Computed values

GaTiTaO₆ (space group P4₂nm); hybrid DFT (HSE06); magnetization M 0.00 μB/atom
(111)-oriented MnIr₇ surface (space group Fm3̄m); RPBE; H adsorption energy (RPBE) -0.41 eV; O adsorption energy (RPBE) 0.43 eV; RPBE adsorption energy difference E_ads(H) − E_ads(O) -0.83 eV
TiTaCu (space group P4/nmm); DFT (r2SCAN); B0 158 GPa
CaNi4B (space group P6/mmm), (21-30) surface, no spin; DFT (PBEsol); specific surface energy 2.10 J/m²
LaYTe₃ (space group Fddd); hybrid DFT (HSE06); computed E_gap 1.32 eV
Mn₂CoGe₅ (space group P4̄n2); DFT (r2SCAN) (remark: the magnetic order is undecided); largest atomic magnetic moment 3.16 Bohr magnetons; μ_0M_s 0.06 T; magnitude of the spin polarisation of the Fermi-level density of states 62 %; energy by which FM order is favored over the best competing order -92 meV per magnetic atom
Ca12RhV7O32 (space group P1); DFT (r2SCAN); magnetization M 0.00 μB/atom
Zn₄SeS₃ (space group R3m); DFT (r2SCAN); cell volume per atom 20.3 A^3/atom